compound, system, theory, remark, result
gaseous IrH⁻, "doublet, anion of: iridium monohydride", ωB97X-D3(BJ), -, Hirshfeld charge on the Ir atom -0.86 e; Hirshfeld charge on the H atom -0.14 e; Hirshfeld spin population on the Ir atom 1.01; Hirshfeld spin population on the H atom -0.01
gaseous IrH(chd), "name: (1,3-cyclohexadiene)hydridoiridium", ωB97X-D3(BJ), -, "Hirshfeld charge on the Ir atom 0.11 e; Hirshfeld charge on the lone H on the central Ir -0.14 e; Hirshfeld charge on the 1,3-cyclohexadiene ligand 0.03 e"
gaseous IrFCl, name: chlorofluoroiridium, ωB97X-D3(BJ), -, Hirshfeld charge on the Ir atom 0.35 e; Hirshfeld charge on the F atom -0.24 e; Hirshfeld charge on the Cl atom -0.12 e; Hirshfeld spin population on the Ir atom 2.48; Hirshfeld spin population on the F atom 0.21; Hirshfeld spin population on the Cl atom 0.31
gaseous IrMe(CO)4⁺, "doublet, cation of: tetracarbonyl(methyl)iridium", ωB97X-D3(BJ), -, Hirshfeld charge on the Ir atom 0.21 e; Hirshfeld charge on the methyl ligand -0.02 e; least positive Hirshfeld charge on one carbonyl ligand 0.18 e; most positive Hirshfeld charge on one carbonyl ligand 0.20 e; Hirshfeld spin population on the Ir atom 0.66; Hirshfeld spin population on the methyl ligand 0.04
gaseous Ir(cod)⁺, "singlet, cation of: (1,5-cyclooctadiene)iridium", ωB97X-D3(BJ), -, "Hirshfeld charge on the Ir atom 0.47 e; Hirshfeld charge on the 1,5-cyclooctadiene ligand 0.53 e"
gaseous Ir(allyl)2⁻, "singlet, anion of: bis(allyl)iridium", ωB97X-D3(BJ), -, Hirshfeld charge on the Ir atom -0.05 e; Hirshfeld charge on each allyl ligand -0.48 e
gaseous IrOI2⁻, "triplet, anion of: diiodooxoiridium", ωB97X-D3(BJ), -, Hirshfeld charge on the Ir atom 0.04 e; Hirshfeld charge on the O atom -0.30 e; Hirshfeld charge on each I atom -0.37 e; Hirshfeld spin population on the Ir atom 1.15; Hirshfeld spin population on the O atom 0.70; Hirshfeld spin population on each I atom 0.08
gaseous IrO2(OH)⁺, "doublet, cation of: hydroxodioxoiridium", ωB97X-D3(BJ), -, Hirshfeld charge on the Ir atom 0.95 e; Hirshfeld charge on each lone O on the central Ir -0.03 e; Hirshfeld charge on the hydroxo ligand 0.11 e; Hirshfeld spin population on the Ir atom 0.45; Hirshfeld spin population on each lone O on the central Ir 0.19; Hirshfeld spin population on the hydroxo ligand 0.18
gaseous IrF2(NH2), name: amidodifluoroiridium, ωB97X-D3(BJ), -, Hirshfeld charge on the Ir atom 0.32 e; Hirshfeld charge on each F atom -0.21 e; Hirshfeld charge on the amido ligand 0.11 e
gaseous Ir(MeCp)(C2H4)⁺, "doublet, cation of: (ethylene)(methylcyclopentadienyl)iridium", ωB97X-D3(BJ), -, Hirshfeld charge on the Ir atom 0.35 e; Hirshfeld charge on the methylcyclopentadienyl ligand 0.51 e; Hirshfeld charge on the ethylene ligand 0.14 e; Hirshfeld spin population on the Ir atom 0.57; Hirshfeld spin population on the methylcyclopentadienyl ligand 0.24; Hirshfeld spin population on the ethylene ligand 0.19
gaseous Ir(MeCp)2, name: bis(methylcyclopentadienyl)iridium, ωB97X-D3(BJ), -, Hirshfeld charge on the Ir atom 0.12 e; least positive Hirshfeld charge on one methylcyclopentadienyl ligand -0.06 e; most positive Hirshfeld charge on one methylcyclopentadienyl ligand -0.05 e; Hirshfeld spin population on the Ir atom 0.57; lowest Hirshfeld spin population on one methylcyclopentadienyl ligand 0.19; highest Hirshfeld spin population on one methylcyclopentadienyl ligand 0.25
gaseous Ir(N2), name: (dinitrogen)iridium, ωB97X-D3(BJ), -, Hirshfeld charge on the Ir atom 0.01 e; Hirshfeld charge on the dinitrogen ligand -0.01 e; Hirshfeld spin population on the Ir atom 1.03; Hirshfeld spin population on the dinitrogen ligand -0.03
gaseous IrI4⁺, "singlet, cation of: iridium tetraiodide", ωB97X-D3(BJ), -, Hirshfeld charge on the Ir atom 0.15 e; Hirshfeld charge on each I atom 0.21 e
gaseous IrCp(CO)(PH3)⁺, "doublet, cation of: carbonyl(cyclopentadienyl)(phosphine)iridium", ωB97X-D3(BJ), -, Hirshfeld charge on the Ir atom 0.14 e; Hirshfeld charge on the cyclopentadienyl ligand 0.38 e; Hirshfeld charge on the carbonyl ligand 0.10 e; Hirshfeld charge on the phosphine ligand 0.38 e; Hirshfeld spin population on the Ir atom 0.57; Hirshfeld spin population on the cyclopentadienyl ligand 0.26
gaseous Ir(iPr-amd)⁺, "doublet, cation of: (N,N'-diisopropylacetamidinato)iridium", ωB97X-D3(BJ), -, "Hirshfeld charge on the Ir atom 0.40 e; Hirshfeld charge on the N,N'-diisopropylacetamidinato ligand 0.60 e; Hirshfeld spin population on the Ir atom 0.73; Hirshfeld spin population on the N,N'-diisopropylacetamidinato ligand 0.27"
gaseous IrCp(OH2)⁻, "quartet, in loosely held pieces, anion of: aqua(cyclopentadienyl)iridium", ωB97X-D3(BJ), -, Hirshfeld charge on the Ir atom -0.39 e; Hirshfeld spin population on the Ir atom 2.48
gaseous IrBr3⁺, "quartet, cation of: iridium tribromide", ωB97X-D3(BJ), a ground state's spin is unsure, Hirshfeld charge on the Ir atom 0.37 e; least positive Hirshfeld charge on one Br atom 0.18 e; most positive Hirshfeld charge on one Br atom 0.26 e; Hirshfeld spin population on the Ir atom 1.67; lowest Hirshfeld spin population on one Br atom 0.44; highest Hirshfeld spin population on one Br atom 0.45
gaseous IrH2F, name: fluorodihydridoiridium, ωB97X-D3(BJ), -, Hirshfeld charge on the Ir atom 0.26 e; Hirshfeld charge on each H atom -0.01 e; Hirshfeld charge on the F atom -0.24 e
gaseous IrOI⁺, "doublet, cation of: iodooxoiridium", ωB97X-D3(BJ), a ground state's spin is unsure, Hirshfeld charge on the Ir atom 0.61 e; Hirshfeld charge on the O atom -0.03 e; Hirshfeld charge on the I atom 0.42 e; Hirshfeld spin population on the Ir atom 0.83; Hirshfeld spin population on the O atom 0.58; Hirshfeld spin population on the I atom -0.41
gaseous Ir(NO)⁺, "doublet, cation of: nitrosyliridium", ωB97X-D3(BJ), -, Hirshfeld charge on the Ir atom 0.65 e; Hirshfeld charge on the nitrosyl ligand 0.35 e; Hirshfeld spin population on the Ir atom 1.21; Hirshfeld spin population on the nitrosyl ligand -0.21
gaseous Ir(allyl)(CO), name: (allyl)(carbonyl)iridium, ωB97X-D3(BJ), -, Hirshfeld charge on the Ir atom 0.09 e; Hirshfeld charge on the allyl ligand -0.01 e; Hirshfeld charge on the carbonyl ligand -0.08 e
gaseous Ir(hfac)(cod), "name: (1,5-cyclooctadiene)(hexafluoroacetylacetonato)iridium", ωB97X-D3(BJ), -, "Hirshfeld charge on the Ir atom 0.20 e; Hirshfeld charge on the hexafluoroacetylacetonato ligand -0.23 e; Hirshfeld charge on the 1,5-cyclooctadiene ligand 0.02 e"
gaseous Ir(iPr-amd)⁻, "doublet, rearranged, anion of: (N,N'-diisopropylacetamidinato)iridium", ωB97X-D3(BJ), a ground state's spin is unsure, Hirshfeld charge on the Ir atom -0.40 e; Hirshfeld spin population on the Ir atom 0.99
gaseous Ir(OH)2⁻, "triplet, anion of: dihydroxoiridium", ωB97X-D3(BJ), -, Hirshfeld charge on the Ir atom -0.34 e; Hirshfeld charge on each hydroxo ligand -0.33 e; Hirshfeld spin population on the Ir atom 1.68; Hirshfeld spin population on each hydroxo ligand 0.16
gaseous IrCp(CO)(OH2)⁻, "doublet, in loosely held pieces, anion of: aqua(carbonyl)(cyclopentadienyl)iridium", ωB97X-D3(BJ), -, Hirshfeld charge on the Ir atom -0.11 e; Hirshfeld spin population on the Ir atom 0.70
gaseous Ir(CO)(NH3)⁺, "triplet, cation of: ammine(carbonyl)iridium", ωB97X-D3(BJ), -, Hirshfeld charge on the Ir atom 0.45 e; Hirshfeld charge on the carbonyl ligand 0.15 e; Hirshfeld charge on the ammine ligand 0.40 e; Hirshfeld spin population on the Ir atom 1.96; Hirshfeld spin population on the carbonyl ligand 0.02; Hirshfeld spin population on the ammine ligand 0.02
gaseous IrH3⁺, "doublet, cation of: iridium trihydride", ωB97X-D3(BJ), -, Hirshfeld charge on the Ir atom 0.72 e; Hirshfeld charge on each H atom 0.09 e; Hirshfeld spin population on the Ir atom 0.99; Hirshfeld spin population on each H atom 0.00
gaseous IrOF3⁻, "quartet, anion of: trifluorooxoiridium", ωB97X-D3(BJ), a ground state's spin is unsure, Hirshfeld charge on the Ir atom 0.35 e; Hirshfeld charge on the O atom -0.36 e; least positive Hirshfeld charge on one F atom -0.39 e; most positive Hirshfeld charge on one F atom -0.30 e; Hirshfeld spin population on the Ir atom 1.86; Hirshfeld spin population on the O atom 0.81
gaseous Ir(Me-amd), "name: (N,N'-dimethylacetamidinato)iridium", ωB97X-D3(BJ), -, "Hirshfeld charge on the Ir atom -0.06 e; Hirshfeld charge on the N,N'-dimethylacetamidinato ligand 0.06 e"
gaseous IrOBr2⁻, "triplet, anion of: dibromooxoiridium", ωB97X-D3(BJ), -, Hirshfeld charge on the Ir atom 0.07 e; Hirshfeld charge on the O atom -0.31 e; Hirshfeld charge on each Br atom -0.38 e; Hirshfeld spin population on the Ir atom 1.17; Hirshfeld spin population on the O atom 0.69; Hirshfeld spin population on each Br atom 0.07
gaseous IrI2, name: iridium diiodide, ωB97X-D3(BJ), -, Hirshfeld charge on the Ir atom 0.12 e; Hirshfeld charge on each I atom -0.06 e; Hirshfeld spin population on the Ir atom 2.27; Hirshfeld spin population on each I atom 0.37
gaseous IrBr3, name: iridium tribromide, ωB97X-D3(BJ), -, Hirshfeld charge on the Ir atom 0.18 e; least positive Hirshfeld charge on one Br atom -0.06 e; most positive Hirshfeld charge on one Br atom -0.05 e; Hirshfeld spin population on the Ir atom 1.33; lowest Hirshfeld spin population on one Br atom 0.13; highest Hirshfeld spin population on one Br atom 0.27